DFT results

- gas-phase dissociative ionization e⁻ + Zr(MeCp)2Me → Zr(MeCp)2 + CH3⁺ + 2 e⁻: PBE0-D3(BJ)//ωB97X-D3(BJ) (remark: not checked against measurements) thermochemical threshold E_th(0 K) 12.85 eV
- the gas-phase dissociative electron attachment e⁻ + TiF(OH)3 → Ti(OH)3 + F⁻: B2GP-PLYP-D3(BJ)//ωB97X-D3(BJ) (remark: not checked against measurements) thermochemical threshold E_th(0 K) 2.45 eV
- polar dissociation of an isolated VOBr₃ molecule to VOBr₂⁺ and Br⁻ by electron impact: CCSD(T)//ωB97X-D3(BJ) (remark: not checked against measurements; some of this molecule's thresholds have a large triples correction) thermochemical threshold E_th(0 K) 8.96 eV
- gas-phase EI fragmentation OsF₂ + e⁻ → [OsF]⁺ + F + 2e⁻: r2SCAN-D4//ωB97X-D3(BJ) (remark: not checked against measurements) thermochemical threshold E_th(0 K) 14.22 eV
- gas-phase dissociative ionization e⁻ + Sb(OEt) → Sb⁺ + OEt + 2 e⁻: r2SCAN-D4//ωB97X-D3(BJ) (remark: not checked against measurements; an atom's spin-orbit lowering may be too small; a structure keeps a stray imaginary mode) thermochemical threshold E_th(0 K) 11.25 eV
- e + MoCl₂(CO)₂ → CO + MoCl₂(CO)+ + 2e (dissociative ionization, gas phase): ωB97M-V//ωB97X-D3(BJ) (remark: not checked against measurements) thermochemical threshold E_th(0 K) 9.73 eV
- gas-phase dissociative electron attachment e⁻ + AlMe(nPr) → AlMe + nPr⁻: B2GP-PLYP-D3(BJ)//ωB97X-D3(BJ) (remark: not checked against measurements) thermochemical threshold E_th(0 K) 1.78 eV
- HfCl₃⁻ formation through loss of neutral OH in DEA to gaseous HfCl₃(OH): ωB97M-V//ωB97X-D3(BJ) (remark: not checked against measurements) thermochemical threshold E_th(0 K) 4.45 eV
- gas-phase dissociative electron attachment e⁻ + YH(vinyl)2 → YH(vinyl) + C2H3⁻: PBE0-D3(BJ)//ωB97X-D3(BJ) (remark: not checked against measurements) thermochemical threshold E_th(0 K) 2.88 eV
- gas-phase dissociative ionization e⁻ + SnH2Et → SnH2⁺ (as loosely held pieces) + C2H5 + 2 e⁻: r2SCAN-D4//ωB97X-D3(BJ) (remark: not checked against measurements) thermochemical threshold E_th(0 K) 9.32 eV
- gas-phase ion-pair formation e⁻ + TaF5(NHMe2) → TaF4(NHMe2)⁺ + F⁻ + e⁻: B2GP-PLYP-D3(BJ)//ωB97X-D3(BJ) (remark: not checked against measurements) thermochemical threshold E_th(0 K) 9.16 eV
- dissociative electron ionisation of an isolated CoCl molecule (products: Co, Cl⁺, 2 e⁻): B2GP-PLYP-D3(BJ)//ωB97X-D3(BJ) (remark: not checked against measurements; the double hybrid and the other functionals disagree; spin-contaminated; an electronic state is unsure) thermochemical threshold E_th(0 K) 16.13 eV
- gas-phase ion-pair formation e⁻ + Si(nPr)F2 → SiF2⁻ + nPr⁺ (rearranged) + e⁻: B2GP-PLYP-D3(BJ)//ωB97X-D3(BJ) (remark: not checked against measurements) thermochemical threshold E_th(0 K) 8.56 eV
- the gas-phase dissociative electron attachment e⁻ + SO → S + O⁻: ωB97M-V//ωB97X-D3(BJ) (remark: not checked against measurements) thermochemical threshold E_th(0 K) 3.93 eV
- CF₂⁺ + CF₂⁻ channel in electron-impact dissociation of gas-phase C₂F₄, parent molecule: tetrafluoroethylene: B2GP-PLYP-D3(BJ)//ωB97X-D3(BJ) (remark: not checked against measurements) thermochemical threshold E_th(0 K) 13.98 eV
- gas-phase ion-pair formation e⁻ + SiH3(OMe) → SiH3⁻ + OCH3⁺ (rearranged) + e⁻: r2SCAN-D4//ωB97X-D3(BJ) (remark: not checked against measurements) thermochemical threshold E_th(0 K) 10.51 eV
- reaction Ta(O)H₂(g) + e⁻ → Ta(O)H⁻(g) + H(g): r2SCAN-D4//ωB97X-D3(BJ) (remark: not checked against measurements) thermochemical threshold E_th(0 K) 2.03 eV
- IrH₂ + Cl⁻ channel of DEA to gaseous IrH₂Cl: PBE0-D3(BJ)//ωB97X-D3(BJ) (remark: not checked against measurements) thermochemical threshold E_th(0 K) -0.10 eV
- WH₂F₂ + F⁻ channel of DEA to gaseous WH₂F₃: PBE0-D3(BJ)//ωB97X-D3(BJ) (remark: not checked against measurements; a ground state's spin is unsure) thermochemical threshold E_th(0 K) 1.46 eV
- gas-phase ion-pair formation e⁻ + B(iPr)Cl2 → BCl2⁻ + iPr⁺ + e⁻: ωB97M-V//ωB97X-D3(BJ) (remark: not checked against measurements) thermochemical threshold E_th(0 K) 10.10 eV
- e + HfCl(NH₂)₂ → NH₂ + HfCl(NH₂)+ + 2e (dissociative ionization, gas phase): PBE0-D3(BJ)//ωB97X-D3(BJ) (remark: not checked against measurements) thermochemical threshold E_th(0 K) 11.23 eV
- gas-phase dissociative ionization e⁻ + Ru(EtCp)(CO)2 → Ru(EtCp)(CO) + CO⁺ + 2 e⁻: ωB97M-V//ωB97X-D3(BJ) (remark: not checked against measurements) thermochemical threshold E_th(0 K) 16.33 eV
- e + AlF(NH₂)₂ → NH₂ + AlF(NH₂)+ + 2e (dissociative ionization, gas phase): r2SCAN-D4//ωB97X-D3(BJ) (remark: not checked against measurements) thermochemical threshold E_th(0 K) 12.07 eV
- the gas-phase dissociative ionization e⁻ + CaF → Ca + F⁺ + 2 e⁻: PBE0-D3(BJ)//ωB97X-D3(BJ) (remark: not checked against measurements) thermochemical threshold E_th(0 K) 22.95 eV
- CHI + F⁻ channel of DEA to gaseous CHFI: ωB97M-V//ωB97X-D3(BJ) (remark: not checked against measurements; a ground state's spin is unsure) thermochemical threshold E_th(0 K) 1.51 eV
- the gas-phase dissociative ionization e⁻ + NBr3 → NBr2⁺ + Br + 2 e⁻: ωB97M-V//ωB97X-D3(BJ) (remark: not checked against measurements) thermochemical threshold E_th(0 K) 10.70 eV
- gas-phase dissociative ionization e⁻ + HfCl(OMe)3 → HfCl(OMe)2⁺ + OCH3 + 2 e⁻: PBE0-D3(BJ)//ωB97X-D3(BJ) (remark: not checked against measurements) thermochemical threshold E_th(0 K) 11.47 eV
- gas-phase EI fragmentation MoF₃Cl₂ + e⁻ → [MoF₃Cl]⁺ + Cl + 2e⁻: B2GP-PLYP-D3(BJ)//ωB97X-D3(BJ) (remark: not checked against measurements) thermochemical threshold E_th(0 K) 11.73 eV
- gas-phase dissociative ionization e⁻ + GaMe2(SMe) → GaMe2⁺ + SMe + 2 e⁻: CCSD(T)//ωB97X-D3(BJ) (remark: not checked against measurements) thermochemical threshold E_th(0 K) 9.61 eV
- gas-phase dissociative electron attachment e⁻ + nPrCHO → CH3CH2CH2CO + H⁻, parent molecule: butanal: CCSD(T)//ωB97X-D3(BJ) (remark: not checked against measurements) thermochemical threshold E_th(0 K) 3.04 eV
- gas-phase dissociative electron attachment e⁻ + c-C4F8 → c-C4F7⁻ + F, parent molecule: octafluorocyclobutane: r2SCAN-D4//ωB97X-D3(BJ) (remark: not checked against measurements) thermochemical threshold E_th(0 K) 1.74 eV
- RuF₂ + F⁻ channel of DEA to gaseous RuF₃: B2GP-PLYP-D3(BJ)//ωB97X-D3(BJ) (remark: not checked against measurements) thermochemical threshold E_th(0 K) -0.25 eV